DFT results

- [Ru(C$_{2}$H$_{8}$N$_{2}$)$_{2}$(H$_{2}$O)$_{2}$]2+ cation in aqueous media, octahedral, singlet, ligand bound by 4 amine N; ligand, in any protonation state: ethylenediamine: ωB97M-V/SMD//B3LYP-D4 with no outer waters intrinsic atomic orbital charge on Ru 0.72 e, mean intrinsic atomic orbital charge per ethylenediamine ligand 0.49 e, mean intrinsic atomic orbital charge per water ligand 0.15 e, intrinsic atomic orbital charge on the most positive H 0.431 e